CrOBr, sheet by DFT-LDA => valence band maximum below the vacuum level 4.9 eV
Li2Mg4CoAu (R-3m), (11-20) surface, 6.8 Å film by WC => D(E) averaged from about 0.2 eV below to about 0.2 eV above E_F 0.618 states/eV per atom
Cs1 Ga2 Rb1 S4 (C2), neutral rubidium-on-cesium antisite defect (Rb(Cs)), vs. pure elements, 32 atoms/cell by GGA-PBE => formation energy E_f 0.1 eV
Cu6In3Sc2GaO12 (P-31m) by GGA-PBEsol => effective mass of electrons 0.50 mₑ
Ag2 Pd1, film with its surfaces parallel to the (001) planes, slab thickness ca. 9 Å, Miller indices {110} in the underlying cubic lattice, Au substitution at the outermost Ag positions by GGA-PBE => mean distance to the closest neighbouring atom 2.820 Å, thickness d from the bottommost to the topmost atom 7.077 Å, distance from a substituent to the closest unsubstituted atom of the slab 2.817 Å
Bi2 Ge1 Te4 (R3m) by r2SCAN+rVV10 => directionally averaged hole effective mass (harmonic mean) 0.583 mₑ
(10-10) Au1 Cu1 Sn2 surface (P-3m1), 14.7 Å thick layer by GGA-PBEsol (remark: doubtful) => D(E) averaged from about 0.2 eV below to about 0.2 eV above E_F 0.389 states/eV per atom
Pt1 S1 Se3 Sn1 (P3m1), selenium-site chlorine (Cl(Se)) (site 1 of 3), site fraction 1/12 by rev-vdW-DF2 (remark: doubtful) => D(E) averaged from about 0.4 eV below to about 0.4 eV above E_F 0.229 states/eV per atom
Be2 La1 O5 Sc1 (Cc) by GGA-PBEsol => V/N 11 A^3/atom
zinc tin arsenide (R3m) by r2SCAN meta-GGA => D(E) averaged from about 0.4 eV below to about 0.4 eV above E_F 0.059 states/eV per atom
(010) tantalum pentoxide surface (Pmmn), 19.7 Å thick layer by GGA-PBEsol => electron affinity χ 4.7 eV; vs measured: Ta2O5 (phase not stated): electron affinity = 3.3 eV
(11-20) Al1 C1 Ta2 surface (R-3m), 6.2 Å thick layer by GGA-PBEsol => work function φ 3.8 eV